Simulation summary

With WC, we obtain for the Y$_{4}$AgZn (110) surface in P4/mmm (7.5 Å thick) a density of states within about 0.2 eV of the Fermi level of 1.322 states/eV per atom.